With HSE06 hybrid DFT, we obtain for a substitutional nickel impurity at the palladium site (Ni_Pd) (12-fold site) in YPd₅Al (P4/mmm) (on 1 of 20 sublattice sites) a ΔE_sub of 1.3 eV.

Calculations on a substitutional gold impurity at the zinc site (Au_Zn) in Sc₄ZrZn (P4/mmm) (on 1 of 4 sublattice sites) with BEEF-vdW yield a ΔE_sub of -0.6 eV.